DFT results

Compound & Case & Functional & Remark & Result \\
\hline
hydrogen interstitial (H_i) in amorphous InGaZnO4 & charge -1, as a hydroxyl whose O is bonded to Zn at 2.02 Å, Zn at 2.14 Å, In at 2.40 Å, with the next O 1.69 Å from H & r2SCAN & a learned potential made the glass; this method's wavenumbers just missed their lab check & harmonic O-H stretch wavenumber 3225 cm-1; O-H bond length 0.989 Å; Bader charge of H 0.60 e \\
interstitial H in amorphous In-Ga-Zn oxide (In:Ga:Zn = 1:3:6) & charge -1, as a hydroxyl whose O is bonded to Zn at 1.96 Å, In at 2.12 Å, with the next O 1.66 Å from H & r2SCAN & a learned potential made the glass; this method's wavenumbers just missed their lab check & harmonic O-H stretch wavenumber 3268 cm-1; O-H bond length 0.984 Å; Bader charge of H 0.60 e \\
interstitial H in amorphous In-Ga-Zn oxide (In:Ga:Zn = 2:1:1) & charge -1, as a hydroxyl whose O is bonded to Zn at 2.09 Å, In at 2.22 Å, In at 2.27 Å, with the next O 1.62 Å from H & r2SCAN & a learned potential made the glass; this method's wavenumbers just missed their lab check & harmonic O-H stretch wavenumber 3149 cm-1; O-H bond length 0.991 Å; Bader charge of H 0.60 e \\
interstitial H in amorphous In-Ga-Zn oxide (In:Ga:Zn = 1:4:1) & charge +1, as a hydroxyl whose O is bonded to Ga at 1.87 Å, Ga at 2.15 Å, In at 2.34 Å, with the next O 1.69 Å from H & r2SCAN & a learned potential made the glass; this method's wavenumbers just missed their lab check & harmonic O-H stretch wavenumber 3135 cm-1; O-H bond length 0.995 Å; Bader charge of H 0.62 e \\
interstitial H in amorphous In-Ga-Zn-O with an In:Ga:Zn atomic ratio of 1:2:1 & charge +1, as a hydroxyl whose O is bonded to In at 2.12 Å, In at 2.31 Å, with the next O 2.31 Å from H & r2SCAN & a learned potential made the glass; this method's wavenumbers just missed their lab check & harmonic O-H stretch wavenumber 3732 cm-1; O-H bond length 0.967 Å; Bader charge of H 0.58 e \\
interstitial H in amorphous In-Zn oxide (In:Zn = 2:1) & charge -1, as a hydroxyl whose O is bonded to Zn at 1.98 Å, Zn at 2.19 Å, In at 2.28 Å, with the next O 2.01 Å from H & r2SCAN & a learned potential made the glass; this method's wavenumbers just missed their lab check & harmonic O-H stretch wavenumber 3517 cm-1; O-H bond length 0.976 Å; Bader charge of H 0.60 e \\
hydrogen interstitial (H_i) in amorphous In-Zn oxide with In:Zn = 1:5 & charge -1, as a hydroxyl whose O is bonded to Zn at 1.92 Å, Zn at 1.93 Å, with the next O 1.62 Å from H & r2SCAN & a learned potential made the glass; this method's wavenumbers just missed their lab check & harmonic O-H stretch wavenumber 3073 cm-1; O-H bond length 0.994 Å; Bader charge of H 0.62 e \\
interstitial H in amorphous In-Ga-Zn oxide (In:Ga:Zn = 10:1:1) & charge -1, as a hydroxyl whose O is bonded to In at 2.10 Å, In at 2.18 Å, with the next O 2.39 Å from H & r2SCAN & a learned potential made the glass; this method's wavenumbers just missed their lab check & harmonic O-H stretch wavenumber 3699 cm-1; O-H bond length 0.969 Å; Bader charge of H 0.59 e \\
interstitial H in amorphous In-Ga-Zn-O with an In:Ga:Zn atomic ratio of 2:1:3 & charge +1, as a hydroxyl whose O is bonded to In at 2.12 Å, In at 2.32 Å, In at 2.60 Å, with the next O 2.18 Å from H & r2SCAN & a learned potential made the glass; this method's wavenumbers just missed their lab check & harmonic O-H stretch wavenumber 3631 cm-1; O-H bond length 0.973 Å; Bader charge of H 0.58 e \\
interstitial H in amorphous In-Ga-Zn-O with an In:Ga:Zn atomic ratio of 1:1:4 & charge +1, as a hydroxyl whose O is bonded to Zn at 2.01 Å, Zn at 2.12 Å, In at 2.14 Å, with the next O 1.57 Å from H & r2SCAN & a learned potential made the glass; this method's wavenumbers just missed their lab check & harmonic O-H stretch wavenumber 2799 cm-1; O-H bond length 1.011 Å; Bader charge of H 0.61 e \\
interstitial H in amorphous In-Ga-Zn-O with an In:Ga:Zn atomic ratio of 2:3:1 & charge +1, as a hydroxyl whose O is bonded to In at 2.19 Å, In at 2.20 Å, In at 2.32 Å, with the next O 1.63 Å from H & r2SCAN & a learned potential made the glass; this method's wavenumbers just missed their lab check & harmonic O-H stretch wavenumber 2899 cm-1; O-H bond length 1.005 Å \\
hydrogen interstitial (H_i) in amorphous In-Ga oxide with In:Ga = 1:2 & charge +1, as a hydroxyl whose O is bonded to Ga at 1.90 Å, Ga at 1.95 Å, with the next O 1.64 Å from H & r2SCAN & a learned potential made the glass; this method's wavenumbers just missed their lab check & harmonic O-H stretch wavenumber 2981 cm-1; O-H bond length 1.002 Å; Bader charge of H 0.63 e \\
interstitial H in amorphous In-Ga-Zn oxide (In:Ga:Zn = 4:2:3) & charge -1, as a hydroxyl whose O is bonded to Ga at 1.87 Å, Zn at 1.96 Å, with the next O 1.67 Å from H & r2SCAN & a learned potential made the glass; this method's wavenumbers just missed their lab check & harmonic O-H stretch wavenumber 3032 cm-1; O-H bond length 0.999 Å; Bader charge of H 0.63 e \\
interstitial H in amorphous In-Ga-Zn oxide (In:Ga:Zn = 2:2:1) & charge -1, as a hydroxyl whose O is bonded to In at 2.17 Å, In at 2.30 Å, In at 2.52 Å, with the next O 1.65 Å from H & r2SCAN & a learned potential made the glass; this method's wavenumbers just missed their lab check & harmonic O-H stretch wavenumber 3135 cm-1; O-H bond length 0.992 Å; Bader charge of H 0.62 e \\
hydrogen interstitial (H_i) in amorphous In-Ga oxide with In:Ga = 3:1 & charge +1, as a hydroxyl whose O is bonded to Ga at 2.05 Å, In at 2.15 Å, with the next O 1.98 Å from H & r2SCAN & a learned potential made the glass; this method's wavenumbers just missed their lab check & harmonic O-H stretch wavenumber 3607 cm-1; O-H bond length 0.973 Å; Bader charge of H 0.58 e \\
interstitial H in amorphous In-Ga-Zn-O with an In:Ga:Zn atomic ratio of 3:1:1 & charge -1, as a hydroxyl whose O is bonded to In at 2.13 Å, In at 2.16 Å, with the next O 1.9 Å from H & r2SCAN & a learned potential made the glass; this method's wavenumbers just missed their lab check & harmonic O-H stretch wavenumber 3413 cm-1; O-H bond length 0.983 Å; Bader charge of H 0.60 e \\